Computed values

formula	case	method	remark	initial-state O 1s core-level binding energy shift relative to the O average in the defect-free film [eV]	defect-induced initial-state shift in the O 1s binding energy of the same atom [eV]
a-InGaZnO4 (cooling rate 270 K/ps)	O atom (bonded to 1 In and 2 Ga; to 2 In and 2 Ga without the defect; 2.71 Å from the defect) at an O vacancy holding one H (charge -1; as H on metal; the missing O was bonded to 2 In and 2 Ga; nearest metals Ga at 2.1 Å, In at 2.4 Å, Ga at 2.4 Å, In at 2.8 Å and In at 3.2 Å)	DFT (r2SCAN)	not checked against measurements; a learned potential made the glass; it may ionize in a larger cell; metals trap two of the electrons, and in HSE06 such forms are almost never as stable as charge +1; includes a lasting rearrangement of the glass; without the cell's charged background, about 0.2 eV higher per unit of positive charge; with the core hole its sign may differ	-0.48	-0.62